Within r2SCAN+U, LiFeSi2O6 in C2/c is found to have a hole mass (along b) of 2.3 m_e, a hole mass (at 12° from c) of 4.5 m_e and a hole mass (at 12° from the normal to the bc plane) of 12 m_e.

CsB3O3F2(OH)2 in P21/c was studied in r²SCAN, where its hole mass (along b) equals 3.4 m_e and its hole mass (along c) equals 32 m_e.

orthorhombic CuVO4 in Imma was studied in r2SCAN+rVV10, where its hole mass (along b) equals 0.90 m_e, its hole mass (along a) equals 2.3 m_e and its hole mass (along c) equals 19 m_e.

monoclinic K5BrO6 in C2/m was studied in r²SCAN, where its hole mass (at 2° from [10−1]) equals 9.1 m_e, its hole mass (at 5° from [101]) equals 9.5 m_e and its hole mass (along b) equals 27 m_e.

Within r²SCAN, Rb3BiPu2O9 in P3m1 is found to have a hole mass (in the ab plane) of 11 m_e and a hole mass (along c) of 18 m_e.

Within r2SCAN+rVV10, orthorhombic Au4I3Cl in Cmm2 is found to have a hole mass (along a) of 0.34 m_e, a hole mass (along b) of 0.54 m_e and a hole mass (along c) of 8.7 m_e.

Within r2SCAN+rVV10, C4H6AgN3 in Pna21 is found to have a hole mass (along c) of 1.2 m_e, a hole mass (along b) of 2.4 m_e and a hole mass (along a) of 4.4 m_e.

monoclinic MgTi11O20 in Cm was studied in r2SCAN+U, where its hole mass (along a) equals 3.0 m_e and its hole mass (along b) equals 46 m_e.

CsKNa2Li12Si4O16 in I4/m was studied in r²SCAN, where its hole mass (in the ab plane) equals 5.7 m_e and its hole mass (along c) equals 5.1 m_e.

Within r²SCAN, monoclinic Na3Cd2AuO6 in C2/m is found to have a hole mass (at 12° from the normal to the bc plane) of 1.7 m_e, a hole mass (at 12° from c) of 2.6 m_e and a hole mass (along b) of 2.9 m_e.

monoclinic LiSeH·H2O in C2/m was studied in r2SCAN+rVV10, where its hole mass (at 24° from the normal to the ab plane) equals 0.88 m_e, its hole mass (at 3° from [10−1]) equals 1.5 m_e and its hole mass (along b) equals 3.9 m_e.

Within r2SCAN+rVV10, monoclinic C13H14MnNO3 in C2 is found to have a hole mass (along b) of 7.7 m_e.

Within r²SCAN, orthorhombic BaSrGa4O8 in Imm2 is found to have a hole mass (along a) of 3.7 m_e, a hole mass (along c) of 6.8 m_e and a hole mass (along b) of 11 m_e.

tetragonal CsRb2I2Br in I4/mmm was studied in r2SCAN+rVV10, where its hole mass (in the ab plane) equals 2.1 m_e and its hole mass (along c) equals 5.4 m_e.

Within r2SCAN+rVV10, tetragonal CsLiMnSe2 in I-4m2 is found to have a hole mass (in the ab plane) of 1.4 m_e and a hole mass (along c) of 0.81 m_e.

Mg3HgSe4 in Pmn21 was studied in r2SCAN+rVV10, where its hole mass (along a) equals 1.1 m_e, its hole mass (along c) equals 2.0 m_e and its hole mass (along b) equals 2.2 m_e.

Within r2SCAN+rVV10, K4BaP2S8 in Ibam is found to have a hole mass (along b) of 2.9 m_e, a hole mass (along c) of 3.0 m_e and a hole mass (along a) of 4.2 m_e.

tetragonal Cs3PdBr5 in P4/mbm was studied in r2SCAN+rVV10, where its hole mass (in the ab plane) equals 5.2 m_e and its hole mass (along c) equals 3.8 m_e.

Within r2SCAN+rVV10, monoclinic Ba3Si4As6 in P21/m is found to have a hole mass (along b) of 0.38 m_e, a hole mass (at 8° from [10−1]) of 0.77 m_e and a hole mass (at 22° from the normal to the bc plane) of 1.1 m_e.

orthorhombic Tb2TiO5 in Pnma was studied in r²SCAN, where its hole mass (along b) equals 1.5 m_e and its hole mass (along c) equals 1.5 m_e.

orthorhombic Cs7SbH2Br2 in Imm2 was studied in r2SCAN+rVV10, where its hole mass (along c) equals 0.95 m_e and its hole mass (along a) equals 1.1 m_e.

CrVMoO6 in P42nm was studied in r2SCAN+U, where its hole mass (in the ab plane) equals 2.4 m_e and its hole mass (along c) equals 3.4 m_e.

Within r2SCAN+U+rVV10, monoclinic CsMgMnCl6 in C2 is found to have a hole mass (at 6° from a) of 6.0 m_e, a hole mass (along b) of 18 m_e and a hole mass (at 6° from the normal to the ab plane) of 27 m_e.

Within r2SCAN+rVV10, CsMgScI6 in P312 is found to have a hole mass (in the ab plane) of 1.3 m_e.

monoclinic Li2ThTe3 in C2/m was studied in r2SCAN+rVV10, where its hole mass (at 15° from the normal to the ab plane) equals 0.50 m_e, its hole mass (at 15° from a) equals 1.3 m_e and its hole mass (along b) equals 1.4 m_e.

Ba2NF in R3m was studied in r²SCAN, where its hole mass (in the ab plane) equals 6.0 m_e.

KPb2Br5 in I4/mcm was studied in r2SCAN+rVV10, where its hole mass (in the ab plane) equals 2.1 m_e and its hole mass (along c) equals 2.5 m_e.

monoclinic CaIrVO6 in C2/c was studied in r²SCAN, where its hole mass (along b) equals 2.7 m_e, its hole mass (at 30° from [101]) equals 5.9 m_e and its hole mass (at 9° from [10−1]) equals 13 m_e.

trigonal YAlIrO6 in P-31c was studied in r²SCAN, where its hole mass (in the ab plane) equals 3.0 m_e and its hole mass (along c) equals 2.5 m_e.

Fe2CrTi3(PO4)6 in P1 was studied in r2SCAN+U, where its hole mass (at 9° from b) equals 40 m_e.

Within r²SCAN, K3PdH5 in P4/mbm is found to have a hole mass (in the ab plane) of 1.9 m_e and a hole mass (along c) of 2.2 m_e.

Within r²SCAN, monoclinic YAgW2O8 in C2/m is found to have a hole mass (at 13° from the normal to the bc plane) of 1.3 m_e and a hole mass (at 13° from c) of 7.2 m_e.